Computed values

| Formula | Symmetry | Case | Functional | Remark | Result | measured |
|---|---|---|---|---|---|---|
| W2ZnS4 | Fd-3m | - | PET-MAD-S 1.6 (machine-learned potential) | - | lowest optical phonon at the zone centre (negative if imaginary) -289.3 cm⁻¹ | - |
| Al3As8GaIn4 | P-4m2, No. 115 | with the lattice vectors of In4GaAl3Sb8 | M08-HX | - | calculated band gap 1.68 eV | - |
| BeGeN2 | I-42d | - | mBJ+SOC | - | hole mass (harmonic mean over directions) 0.637 m_e | - |
| NiPd5 | P-62m, No. 189 | - | PBEsol | - | spin polarisation near the Fermi level -62.30 %; shear modulus (Hill average) 54.77 GPa; Young's modulus (Hill average) 150.7 GPa; elastic constant C11 295.9 GPa; elastic constant C12 163.6 GPa; elastic constant C13 149.4 GPa | - |
| BaMg2P2 | I4/mmm, No. 139 | - | r2SCAN | - | volume 24.0 Å³ per atom | - |
| Br5ClInLi2Rb | P1, No. 1 | P = 2 GPa | PBEsol | without LO-TO splitting | top optical phonon 319 cm⁻¹ | - |
| LaMg2P3Zn | P6_3/mmc, No. 194 | - | PET-MAD-S 1.6 (machine-learned potential) | - | volume 22.8 Å³ per atom | - |
| MgHg2ZnTe2S2 | Fmm2 | - | PET-OMat-S (machine-learned potential) | - | transverse speed of sound in a polycrystal 1.680 km/s; elastic Debye temperature 182.7 K | - |
| Ni2ScSi2 | I4/mmm, No. 139 | - | PET-OMAD-S (machine-learned potential) | - | shear modulus (Hill average) 54.72 GPa; Young's modulus (Hill average) 146.1 GPa; elastic constant C11 209.1 GPa; elastic constant C12 86.46 GPa; elastic constant C13 133.1 GPa; elastic constant C33 223.5 GPa | - |
| IrLu2MgO6 | R-3, No. 148 | - | SevenNet-l3i5 (machine-learned potential) | - | bulk modulus 113 GPa | - |
| AlGa3P3Sb | R3m, No. 160 | with the lattice vectors of Ga3AlP3As | PBEsol | - | calculated band gap 0.00 eV | - |
| TiAl3 | P4/mmm | - | HSE06 | - | density of states within about 0.2 eV of the Fermi level 0.625 states/eV per atom; mean Fermi velocity 4.161 10⁵ m/s | - |
| Pd5SSc | P4/mmm, No. 123 | - | r2SCAN | - | calculated band gap 0.00 eV | - |
| GaAl3N4 | Pmn21 | - | r2SCAN | - | mean electronic relative permittivity 4.473; long-wavelength refractive index (mean over directions) 2.115 | - |
| GeLi2SSe3Th | Pm, No. 6 | - | PET-MAD-S 1.6 (machine-learned potential) | doubtful: the cell and its end members may not have kept one structure | energy of mixing from Li2ThGeSe4 and Li2ThGeS4 in the P2/m structure -5.496 meV/atom | - |
| Ca2MgRh3 | R-3m, No. 166 | - | HSE06 | - | volume 18.5 Å³ per atom | - |
| Be2PbTe4Zn | P3m1, No. 156 | with the lattice vectors of Be2HgZnTe4 | HSE06 | - | mean distance to the nearest neighbour 2.512 Å; mean distance from the Pb site to its 4 nearest neighbours 2.995 Å | - |
| TiWPtAl3 | Amm2 | -3% uniaxial strain along [010], other dimensions held | PBEsol | without LO-TO splitting | top optical phonon 391 cm⁻¹ | - |
| I6MgTh | P-31m, No. 162 | - | r2SCAN+rVV10 | - | mean electron mass 1.08 electron masses | - |
| Si2Te3 | R-3m, No. 166 | - | rev-vdW-DF2 | - | density of states within about 0.2 eV of the Fermi level 0.484 states/eV per atom | - |
| Al6Cu2Pt3Rh | I4mm, No. 107 | (001) in-plane biaxial strain of -1% | r2SCAN+D3(BJ) | - | volume 13.4 Å³ per atom | - |
| rutile O2Sn | - | P = 5 GPa | PBEsol | - | mean electron mass 0.19 electron masses | O2Sn (rutile, P42/mnm) at ambient pressure: electron mass = 0.24 m_e |
| Ag2AsO6P | P-1, No. 2 | - | mBJ | - | calculated smallest direct gap 2.378 eV | - |
| Cd2SSe | I41/amd | +1.5% biaxial strain in the (001) plane | PBEsol | - | volume 21.4 Å³ per atom | - |